Compound  Case  Functional  Remark  Result
hydroxyl-covered β-Ga2O3(010) surface bearing 5.8 terminal and 5.8 bridging OH groups nm⁻²  reaction OH* + N2H4 → NHNH2* + H2O (surface group's replacement), 1.37 nm² cell  r2SCAN+rVV10  not checked against measurements; the barrier may be largely the molecule's release from another site; the path ends above the lowest product, and the step's own rise may be far lower  maximum uphill energy along the full pathway through desorption, from any state to any later one 2.20 eV
near-surface diffusion of atomic F into the Mo(111) slab  the most weakly bound atom of an adsorbed layer of 5.8 F atoms/nm² (3 per cell), with the others left on the surface, from its most stable site on the surface to that up to 2.15 Å deep  rev-vdW-DF2  not checked against measurements; metastable, as a structure with another adatom moved lies lower; a lower route may have been missed  effective barrier for the overall process, ZPE not included 5.57 eV; ZPE correction to E_a 0 eV; frequency prefactor evaluated at 300 °C 2.1e+12 s⁻¹
fluorine diffusion from below toward the Pd(111) surface  1.7 F atoms/nm², from its most stable site 2.15 to 4.3 Å deep to that on the surface  rev-vdW-DF2  not checked against measurements; a host atom moved far off its site; the saddle leads to a state with a displaced host atom  effective barrier for the overall process, ZPE not included 0.80 eV; ZPE correction to E_a 0 eV; frequency prefactor evaluated at 300 °C 2.5e+12 s⁻¹
N out-diffusion at the Si/Ti-terminated TiSi(210) surface  axes b < c < a, the most weakly bound atom of an adsorbed layer of 5.1 N atoms/nm² (5 per cell), with the others left on the surface, from its most stable site up to 2.15 Å deep to that on the surface  r2SCAN+rVV10 on rescaled rev-vdW-DF2 geometries  not checked against measurements  effective barrier for the overall process, ZPE not included 0.86 eV
CuCl(110)  ligand transfer Cl* + BBr3 → Br* + BClBr2, which hands Br to a top Cu atom (originally bonded to 3 Cl), 1.60 nm² cell  ωB97M-V//r2SCAN+rVV10  r2SCAN+rVV10 missed its lab check on barriers; includes a rearrangement after desorption; the ligand ends on another atom; the whole slab distorted, so it may not be the real surface  effective activation energy E_a,eff (largest uphill climb from any state to a later one, desorption included) 0.78 eV
Nb(110) bearing 3.3 terrace F per nm²  etch step *NbF + *F → NbF2(g) (the Nb is an adatom, and takes F from the terrace), 1.23 nm² cell  r2SCAN+rVV10  not checked against measurements; a higher saddle may lie on the way; the open-shell product is less sure  effective activation energy E_a,eff (largest uphill climb from any state to a later one, desorption included) 4.55 eV
AlN(10-10) slab whose top Al atoms each carry one NH2 and whose top N atoms each carry one H  reaction N-H* + N-Ti(NH2)3* → (N)2Ti(NH2)2* + NH3 (condensation; following N-H* + TiCl4 → N-TiCl3* + HCl and then N-TiCl3* + NH3 → N-TiCl2(NH2)* + HCl and then N-TiCl2(NH2)* + NH3 → N-TiCl(NH2)2* + HCl and then N-TiCl(NH2)2* + NH3 → N-Ti(NH2)3* + HCl; the grafted Ti is bonded to one NH and one NH2 of the surface), 0.93 nm² cell  r2SCAN+rVV10  not checked against measurements; the path ends above the lowest product, and the step's own rise may be far lower  maximum rise in energy from any state to a later one on the full reaction and desorption profile 0.89 eV
H out-diffusion at Si-terminated ZrSi2(021)  axes c < a < b, 1.6 H atoms/nm², from its most stable site 2.58 to 5.16 Å deep to that up to 2.58 Å deep  RPBE on rescaled rev-vdW-DF2 geometries  not checked against measurements  effective barrier for the overall process, ZPE not included 0.21 eV
HfF4(100) slab  ligand transfer F* + AlCl3 → Cl* + AlFCl2, which hands Cl to a top Hf atom (originally bonded to 6 F), 1.52 nm² cell  rev-vdW-DF2//r2SCAN+rVV10  r2SCAN+rVV10 missed its lab check on barriers; a more strongly bound state lies off this path  effective activation energy E_a,eff (largest uphill climb from any state to a later one, desorption included) 1.54 eV
fluorinated m-HfO2(-111) with 18.3 F/nm²  ligand transfer F* + SnCl4 → Cl* + SnFCl3, which hands Cl to a top Hf atom (originally bonded to 5 F and 3 O), 1.31 nm² cell  RPBE//r2SCAN+rVV10  r2SCAN+rVV10 missed its lab check on barriers; a higher saddle may lie on the way; a lower path may exist; a more strongly bound state lies off this path; the saddle may be that of another motion; the starting site has a lower form; the surface is metastable, as it has a lower form  effective activation energy E_a,eff (largest uphill climb from any state to a later one, desorption included) 1.50 eV
penetration of atomic fluorine into the silicon-terminated (011) surface of IrSi  axes b < a < c, 1.3 F atoms/nm², from its most stable site up to 2.15 Å deep to that 2.15 to 4.3 Å deep  r2SCAN+rVV10 on rescaled rev-vdW-DF2 geometries  not checked against measurements; a host atom moved far off its site; a whole plane shifted sideways, so it may depend on the slab's size  effective barrier for the overall process, ZPE not included 1.07 eV
inward diffusion of S at the Sc-terminated ScSi(010) surface  axes c < a < b, 1.7 S atoms/nm², from its most stable site on the surface to that up to 2.15 Å deep  r2SCAN+rVV10 on rescaled rev-vdW-DF2 geometries  not checked against measurements; run without spin, though it may be magnetic; a whole plane shifted sideways, so it may depend on the slab's size; a lower route may have been missed; the saddle leads to a state with a displaced host atom  effective barrier for the overall process, ZPE not included 4.11 eV
outward diffusion of O at the Al-terminated γ-TiAl(110) surface  indices of the four-atom cell, the most weakly bound atom of an adsorbed layer of 10.2 O atoms/nm² (7 per cell), with the others left on the surface, from its most stable site up to 2.15 Å deep to that on the surface  BEEF-vdW on rescaled rev-vdW-DF2 geometries  not checked against measurements; metastable, as a structure with another adatom moved lies lower; a lower minimum on the inner side makes the barrier from there higher; the saddle leads to a state with another adatom moved  effective barrier for the overall process, ZPE not included 0.59 eV
amorphous Al2O3 with 7.2 F per nm²  ligand transfer F* + Zn(C2H5)2 → C2H5* + ZnF(C2H5), which hands C2H5 to a top Al atom (originally bonded to 2 O and 2 F), 1.11 nm² cell  RPBE//r2SCAN+rVV10  r2SCAN+rVV10 missed its lab check on barriers; a more strongly bound state lies off this path; one patch of a glass that a learned potential made; the surface is metastable, as it has a lower form  effective activation energy E_a,eff (largest uphill climb from any state to a later one, desorption included) 0.70 eV
β-ZrF4(100) surface  ligand transfer F* + SiCl4 → Cl* + SiFCl3, which hands Cl to a top Zr atom (originally bonded to 6 F; already with 2 Cl in place of as many F), 1.54 nm² cell  HSE06-D3(BJ)//r2SCAN+rVV10  r2SCAN+rVV10 missed its lab check on barriers; includes a rearrangement after desorption  effective activation energy E_a,eff (largest uphill climb from any state to a later one, desorption included) 1.68 eV
LaF3(0001)  ligand transfer F* + SiFCl3 → Cl* + SiF2Cl2, which hands Cl to a top La atom (originally bonded to 9 F), 1.33 nm² cell  RPBE//r2SCAN+rVV10  r2SCAN+rVV10 missed its lab check on barriers; a lower path may exist; a more strongly bound state lies off this path; other bonds change too  effective activation energy E_a,eff (largest uphill climb from any state to a later one, desorption included) 0.73 eV
α-cristobalite SiO2(101) with 4.9 single silanols per nm²  etch step (*NH)3SiF + HF(g) + HF(g) → (*NH)2SiF2 + *NH2 + HF(g) (HF breaking the Si-N back bond, with a second HF as the proton's relay; NH in place of three of the site's O neighbours), 1.63 nm² cell  RPBE//r2SCAN+rVV10  r2SCAN+rVV10 missed its lab check on barriers; a better way to the gas may need less; a higher saddle may lie on the way; the saddle covers only a later part of the step  effective activation energy E_a,eff (largest uphill climb from any state to a later one, desorption included) 0.65 eV
penetration of atomic sulfur into the silicon-terminated (110) surface of Mo3Si  1.5 S atoms/nm², from its most stable site up to 2.15 Å deep to that 2.15 to 4.3 Å deep  r2SCAN+rVV10 on rescaled rev-vdW-DF2 geometries  not checked against measurements; a host atom moved far off its site; metastable, as a structure with a displaced host atom lies lower  effective barrier for the overall process, ZPE not included 2.67 eV
near-surface diffusion of atomic N into the Ti(0001) slab  1.9 N atoms/nm², from its most stable site up to 2.15 Å deep to that 2.15 to 4.3 Å deep  r2SCAN+rVV10 on rescaled rev-vdW-DF2 geometries  the same calculation in rev-vdW-DF2 missed its lab check; magnetic, but relaxed without spin  effective barrier for the overall process, ZPE not included 1.82 eV
B in-diffusion at Rh(211) (stepped surface)  1.4 B atoms/nm², from its most stable site up to 2.15 Å deep to that 2.15 to 4.3 Å deep  RPBE on rescaled rev-vdW-DF2 geometries  not checked against measurements  effective barrier for the overall process, ZPE not included 2.14 eV
Ge(001)-(2×1):H  reaction GeH3(g) + H* → GeH4(g) (abstraction by a radical) at a surface Ge atom, 2.56 nm² cell  HSE06-D3(BJ)//r2SCAN+rVV10  r2SCAN+rVV10 missed its lab check on barriers; no saddle was found; the barrier from the intact adsorbed state is unknown  maximum uphill energy along the full pathway through desorption, from any state to any later one 0.35 eV
fluorinated (110) face of rutile-phase SnO2 carrying 9.3 fluorine atoms per square nanometer  ligand transfer F* + Si(CH3)4 → CH3* + SiF(CH3)3, which hands CH3 to a top Sn atom (originally bonded to 5 O and 1 F), 1.29 nm² cell  rev-vdW-DF2//r2SCAN+rVV10  r2SCAN+rVV10 missed its lab check on barriers; a higher saddle may lie on the way; a lower path may exist; sensitive to the slab's thickness; the product has a lower form  effective activation energy E_a,eff (largest uphill climb from any state to a later one, desorption included) 1.27 eV
otherwise H-saturated Si(001)(2×1)  reaction SiCl3* + H* → SiCl2* + HCl(g) (elimination from an adsorbed fragment; the group's Cl leaves with the other site's H) at neighbouring atoms of two dimers in one row (Si-SiCl3 and Si-H), 2.36 nm² cell  rev-vdW-DF2//r2SCAN+rVV10  not checked against measurements; a lower path may exist; the path ends above the lowest product, and the step's own rise may be far lower; the path's product lies well above the lowest  maximum uphill energy along the full pathway through desorption, from any state to any later one 3.33 eV
InF3(01-12) slab  ligand transfer F* + SiHCl(CH3)2 → Cl* + SiHF(CH3)2, which hands Cl to a top In atom (originally bonded to 6 F), 1.17 nm² cell  rev-vdW-DF2//r2SCAN+rVV10  r2SCAN+rVV10 missed its lab check on barriers; a more strongly bound state lies off this path  effective activation energy E_a,eff (largest uphill climb from any state to a later one, desorption included) 0.38 eV